Simulation summary

| Formula | Symmetry | Theory | Largest longitudinal piezoelectric stress coefficient [C/m²] | Largest longitudinal piezoelectric strain coefficient [pC/N] | Largest longitudinal piezoelectric voltage coefficient [mV m/N] | Largest piezoelectric shear coefficient [pC/N] | Hydrostatic piezoelectric coefficient [pC/N] | Largest coupling of a longitudinal thickness vibration [%] |
|---|---|---|---|---|---|---|---|---|
| Zn3SiO5 | P21 | r²SCAN | 0.89 | 9.0 | 123.1 | 13.4 | 1.2 | 7.3 |